Q: What does PW91 give for the indium gallium aluminum antimonide InGaAl₂Sb₄ (space group P-4m2) (remark: doubtful: it includes the strain energy of another functional's geometry)?
A: The energy of formation is -0.16 eV/atom.

Task: estimate the MACE-MPA-0 (machine-learned potential) result for intermetallic AuGaBi₂ (space group P4/mmm) (remark: without LO-TO splitting).
Answer: top optical phonon 87 cm-1